DFT results

crystal  system  functional  remark  result
amorphous HfO2 with 6.7 OH/nm²  reaction O-H* + GaCl3 → O-GaCl2* + HCl at a full inhibitor layer of (dimethylamino)trimethylsilane (bound by SiMe3(NMe2) + H* → SiC3H9* + C2H7N; 2.5 per nm²), 1.19 nm² periodic slab model  ωB97M-V//r²SCAN+rVV10  not checked against measurements; from a constrained structure, not a true saddle; one patch of a glass that a learned potential made; the top may be a constrained point on the way into the layer  saddle-point energy relative to the isolated reactants -0.50 eV; ΔE‡ shift of the TS level by the inhibitor (inhibited − uninhibited, best site on each) 0.65 eV
wurtzite CoO(0001) with 5.7 bridging OH per nm² (a model of cobalt's native oxide)  reaction [C4H9S]* + Ru(tmm)(CO)3 → [C4H9S]Ru(tmm)(CO)2* + CO (Ru(tmm)(CO)3 = tricarbonyl(trimethylenemethane)ruthenium) at a full inhibitor layer of butanethiol (bound by BuSH + OH* → C4H9S* + H2O; 5.7 per nm²), less one molecule per cell,, 1.40 nm² cell, gas at 10 Pa  transition-state theory on rev-vdW-DF2//r²SCAN+rVV10  not checked against measurements; from a constrained structure, not a true saddle; this method nearly closes the oxide's gap; with estimated vibrations  log10[k(250 °C)/s⁻¹] for the adsorbed precursor state reacting -30.0
bare C54-TiSi2(001)  reaction Mo(PhEt)2 → C16H19Mo* + H* (by C-H scission; Mo(PhEt)2 = bis(ethylbenzene)molybdenum), 1.57 nm² cell  rev-vdW-DF2//r²SCAN+rVV10  r2SCAN+rVV10 missed its lab check on barriers; a higher saddle may lie on the way; a structure isn't fully relaxed; crowded by its periodic images; the slab has a lower form  saddle-point energy relative to the isolated reactants -2.26 eV
methyl-functionalized amorphous SiO2 (model of SiOCH) with 2.8 Si-CH3/nm² and 1.4 OH/nm²  tris(dimethylamino)silane adsorbed on a full inhibitor layer of (dimethylamino)trimethylsilane (bound by SiMe3(NMe2) + H* → SiC3H9* + C2H7N; 0.7 per nm²), 1.45 nm² surface unit cell, gas-phase pressure of 10 Pa  transition-state theory on HSE06-D3(BJ)//r²SCAN+rVV10  not checked against measurements; one patch of a glass that a learned potential made; the slab may have a lower form; with estimated vibrations  log10 of the equilibrium fractional coverage by the intact molecule at 250 °C, ignoring reactions -7.1
bare Pt(111) slab  MoCl5 adsorbed on a full inhibitor layer of butanal (bound by butanal → C4H7O* + ½ H2; 5.4 per nm²), less one molecule per cell,, 1.67 nm² periodic slab model  r²SCAN+rVV10  it binds more strongly between the inhibitors; the adsorbed precursor is ionized, so this holds only at about one per cell; the reference layer relaxed to a lower form  minimum interatomic distance between Cl of the adsorbed molecule and H of the inhibitor layer 2.64 Å; height of the precursor Mo atom above the topmost heavy atom of the undisturbed layer 1.4 Å; Bader net charge of the adsorbate -0.62 e
bare Cu(111) slab  reaction Ru(tmm)(CO)3 → Ru(tmm)(CO)2* + CO* (Ru(tmm)(CO)3 = tricarbonyl(trimethylenemethane)ruthenium) at a full inhibitor layer of 1,3-diisopropylimidazol-2-ylidene (bound by IiPr → IiPr*; 1.3 per nm²), 1.48 nm² surface unit cell, gas-phase pressure of 10 Pa  transition-state theory on rev-vdW-DF2//r²SCAN+rVV10  not checked against measurements; from a constrained structure, not a true saddle; the inhibitors move aside, over an unknown barrier; the product can fall back, so it assumes a further step that takes 1 s; the top may be a constrained point on the way into the layer; with estimated vibrations  log₁₀ of the net reaction rate per surface site (s⁻¹) at 150 °C, side reactions ignored -12.8; log₁₀ of the net reaction rate per surface site (s⁻¹) at 250 °C, side reactions ignored -12.9; log₁₀ of the net reaction rate per surface site (s⁻¹) at 350 °C, side reactions ignored -12.9
bare Ru(0001) slab  reaction Ru(acac)3 → C15H20O6Ru* + H* (by C-H scission; Ru(acac)3 = tris(acetylacetonato)ruthenium) at a full inhibitor layer of (dimethylamino)trimethylsilane (bound by SiMe3(NMe2) → SiC5H14N* + ½ H2; 1.9 per nm²), 1.57 nm² periodic slab model  r²SCAN+rVV10  not checked against measurements; an unconfirmed saddle; the inhibitors move aside, over an unknown barrier  saddle-point energy relative to the isolated reactants 0.04 eV; activation barrier relative to the adsorbed state 0.95 eV; ΔE‡ shift of the TS level by the inhibitor (inhibited − uninhibited, best site on each) 3.67 eV
clean (110) surface of NiAl  reaction Ru(dmbd)(CO)3 → Ru(dmbd)(CO)2* + CO* (Ru(dmbd)(CO)3 = tricarbonyl(2,3-dimethylbutadiene)ruthenium), 0.92 nm² periodic slab model  optB88-vdW//r²SCAN+rVV10  r2SCAN+rVV10 missed its lab check on barriers; a higher saddle may lie on the way; the adsorbed molecule has a nearly broken bond  activation barrier relative to the adsorbed state 0.01 eV
bare TiN(100)  reaction [C6H5N]H* + MoO2(acac)2 → [C6H5N]MoO2(acac)* + Hacac (MoO2(acac)2 = bis(acetylacetonato)dioxomolybdenum) at a full inhibitor layer of aniline (bound by aniline → C6H6N* + ½ H2; 4.5 per nm²), less one molecule per cell,, 1.78 nm² cell, gas at 10 Pa  transition-state theory on rev-vdW-DF2//r²SCAN+rVV10  not checked against measurements; from a constrained structure, not a true saddle; its electronic state is in doubt; the top may be a constrained point on the way into the layer; with estimated vibrations  Arrhenius Ea of the reaction from the adsorbed state at 250 °C 0.66 eV; log10[k(250 °C)/s⁻¹] for the adsorbed precursor state reacting 5.7; log10 of the reverse rate constant in s⁻¹ at 250 °C 12.3; lg of the reactive collision probability at the surface at 250 °C -6.6
bare W(110) slab  bis(acetylacetonato)dioxomolybdenum adsorbed on a full inhibitor layer of butanethiol (bound by BuSH → C4H9S* + ½ H2; 6.1 per nm²), 1.48 nm² surface unit cell, gas-phase pressure of 10 Pa  transition-state theory on optB88-vdW//r²SCAN+rVV10  not checked against measurements; with estimated vibrations  log10 of the equilibrium fractional coverage by the intact molecule at 250 °C, ignoring reactions -7.0
2×1 reconstruction of the Si0.5Ge0.5 (100) surface terminated with one hydrogen per dimerized atom  reaction Ge-H* + HfCp(NMe2)3 → Ge-Hf(C5H5)(NMe2)2* + HNMe2 (HfCp(NMe2)3 = (cyclopentadienyl)tris(dimethylamido)hafnium), 1.22 nm² surface unit cell, gas-phase pressure of 10 Pa  transition-state theory on ωB97M-V//r²SCAN+rVV10  r2SCAN+rVV10 missed its lab check on sticking probabilities; one random arrangement of the alloy  Arrhenius Ea of the reaction from the adsorbed state at 250 °C 0.48 eV; log10[k(250 °C)/s⁻¹] for the adsorbed precursor state reacting 7.9; log10 of the reverse rate constant in s⁻¹ at 250 °C 8.0; lg of the reactive collision probability at the surface at 250 °C -4.2
bare Rh(111) slab  reaction MoCl5 → MoCl4* + Cl* at a full inhibitor layer of butanethiol (bound by BuSH → C4H9S* + ½ H2; 7.0 per nm²), 0.99 nm² surface unit cell, gas-phase pressure of 10 Pa  transition-state theory on rev-vdW-DF2//r²SCAN+rVV10  not checked against measurements; a structure isn't fully relaxed; a surface atom is drawn up, over an unknown barrier; from a constrained structure, not a true saddle; its electronic state is in doubt; r2SCAN+rVV10's magnetism here may be an artefact; the adsorbed precursor is ionized, so this holds only at about one per cell; the final products' energy is unknown; with estimated vibrations  log₁₀ of the net reaction rate per surface site (s⁻¹) at 250 °C, side reactions ignored -41.0; log₁₀ of the net reaction rate per surface site (s⁻¹) at 400 °C, side reactions ignored -32.1; log₁₀ of the net reaction rate per surface site (s⁻¹) at 550 °C, side reactions ignored -26.5
β-Si3N4(0001) surface terminated with 6.0 OH nm⁻² and 6.0 NH nm⁻²  (benzene)(1,3-cyclohexadiene)ruthenium adsorbed, 1.50 nm² periodic slab model  transition-state theory on ωB97M-V//r²SCAN+rVV10  not checked against measurements; the slab has a lower form  molecular desorption activation energy from the local Arrhenius slope at 250 °C 0.75 eV; log10(k_des/s⁻¹) for molecular desorption at 150 °C 9.1; log10(k_des/s⁻¹) for molecular desorption at 250 °C 10.9; log10(k_des/s⁻¹) for molecular desorption at 350 °C 12.0; log10(k_des/s⁻¹) for molecular desorption at 450 °C 12.8
amorphous Al2O3 with 7.2 OH/nm²  reaction O-H* + MoCl5 → O-MoCl4* + HCl at a full inhibitor layer of FC6H4NH2 (bound by FC6H4NH2 + OH* → C6H5NF* + H2O; 3.6 per nm²), less one molecule per cell,, 1.11 nm² periodic slab model  rev-vdW-DF2//r²SCAN+rVV10  not checked against measurements; one patch of a glass that a learned potential made; the slab has a lower form  saddle-point energy relative to the isolated reactants -0.21 eV; activation barrier relative to the adsorbed state 0.62 eV; ΔE‡ shift of the TS level by the inhibitor (inhibited − uninhibited, best site on each) 0.80 eV
Si(100)-(2×1) with one Si–NH2 and one Si–H per dimer and all Si–NH2 sites along the same edge of the row  tetrakis(ethylmethylamido)hafnium adsorbed, 1.18 nm² surface unit cell, gas-phase pressure of 10 Pa  transition-state theory on HSE06-D3(BJ)//r²SCAN+rVV10  not checked against measurements; crowded by its periodic images  log10 of the equilibrium fractional coverage by the intact molecule at 250 °C, ignoring reactions -8.1
Mo(110), with half a layer of O in threefold hollows (2×1)  reaction [C2H6N]* + Ru(EtCp)2 → EtCp* + [C2H6N]Ru(EtCp) (Ru(EtCp)2 = bis(ethylcyclopentadienyl)ruthenium) at a full inhibitor layer of (dimethylamino)trimethylsilane (bound by SiMe3(NMe2) → SiC3H9* + C2H6N*; 1.1 per nm²), 1.82 nm² cell, gas at 10 Pa  transition-state theory on optB88-vdW//r²SCAN+rVV10  not checked against measurements; a structure isn't fully relaxed; from a constrained structure, not a true saddle; the products lie above the transition state; with estimated vibrations  log10[k(250 °C)/s⁻¹] for the adsorbed precursor state reacting -15.5